Calculated properties

YBiMo₂N₆ in C2/c, No. 15; PET-MAD-S 1.6 (machine-learned potential); bulk modulus 69 GPa
Co₂Ni₃Pt₅Cu₆ in P1, No. 1; MACE-MPA-0 (machine-learned potential); bulk modulus 179 GPa
CuSn₂GaO₄ in C2/m, No. 12; GGA-PBEsol; bulk modulus 70 GPa
Sc₂SnS₄ in P4/mmm, No. 123; GGA-PBEsol; bulk modulus 79 GPa
Sr₃CoRh₂Ir₃Ge₆ in F222, No. 22; MACE-MPA-0 (machine-learned potential); bulk modulus 77 GPa
SrNiSi₂ in R3̄m, No. 166; GGA-PBEsol; bulk modulus 87 GPa
NiPtBi₂ in P3̄m1, No. 164; PET-OMat-S (machine-learned potential); bulk modulus 93 GPa
Zr₂MoB₆ in P6/mmm, No. 191; GGA-PBEsol; bulk modulus 268 GPa